{"compound": "bare (111)-oriented copper surface", "system": "surface Cu atom (bonded to H and 9 Cu, and to N of the adsorbate; 0.2 Å above the adsorbate-free surface's top heavy atom) beside the adsorbed product of the step NH2* → NH* + H* (earlier: NH2 is adsorbed alone), adsorbed at an areal density of 1.14/nm²", "method": "PBEsol ΔSCF on r²SCAN+rVV10 geometries", "remark": "the product may have lower forms", "Cu 2p3/2 core-level binding energy relative to EF (calibrated against one experimental peak) [eV]": 932.70, "Cu 2p3/2 relative binding energy (substrate line set to zero) [eV]": -0.11}